Formula  Space group  Case  Method  Remark  Result  lab value
SnSi (tin silicide)  R-3m  -  DFT-PBE  -  enthalpy of formation 0.24 eV atom⁻¹  -
MoSTe  -  freestanding sheet  hybrid DFT (HSE06)  -  theoretical E<sub>gap</sub> 1.69 eV  -
SnS2  -  sheet, two layers, parallel, S over S  PBE+D3(BJ)  -  theoretical smallest direct gap 1.766 eV  -
Nb-W-Re compound NbWRe  Cmmm  1 + 1 superlattice  MACE-MPA-0 (machine-learned potential)  -  cell volume per atom 16.3 Å³/atom  -
Al-Zn-Fe-Co compound AlZnFe<sub>2</sub>Co<sub>4</sub>  P4/mmm  1 + 1 superlattice  SevenNet-0 (machine-learned potential)  -  shear modulus (VRH average) 68.60 GPa; Hill-averaged Young's modulus 183.2 GPa; second-order elastic constant C<sub>11</sub> 316.2 GPa; second-order elastic constant C<sub>12</sub> 96.13 GPa; second-order elastic constant C<sub>13</sub> 160.1 GPa; second-order elastic constant C<sub>33</sub> 209.0 GPa  -
NbWSe<sub>4</sub> (niobium tungsten selenide)  P-6m2  -  GFN1-xTB (tight binding)  -  near-Fermi-level density of states (DOS, window half-width ≈ 0.4 eV) 0.547 states/eV per atom  -
HfTiSe<sub>2</sub>Te<sub>2</sub>  P3m1  -  r²SCAN+D3(BJ)  -  theoretical E<sub>gap</sub> 0.00 eV  -
GeBiSbS4  -  sheet, two layers, parallel, S over Ge  HSE03  doubtful: the step to a band edge, which was taken from another method's bands, may not hold here  theoretical E<sub>gap</sub> 0.00 eV  -
Sc<sub>2</sub>SeTe<sub>2</sub>  -  freestanding sheet, two layers, parallel, Te over Te  PBE+D3(BJ)  doubtful  ionization energy 5.32 eV  -
PdPtGeSi  Pm  1 + 1 superlattice  DFT (r2SCAN)  -  theoretical E<sub>gap</sub> 0.00 eV  -
Ta<sub>4</sub>AsP<sub>3</sub>  Cm  -  MACE-MPA-0 (machine-learned potential)  -  enthalpy of formation -0.78 eV atom⁻¹  -
InAlN2  P3m1  -  GW (G0W0 from PBE)  -  theoretical E<sub>gap</sub> 1.90 eV  Al0.5In0.5N (alloy, wurtzite, P63mc): optical gap = 2.56 eV (film, sputtered on sapphire, degenerate n-type 10^20-10^21 cm-3, Burstein-Moss shifted)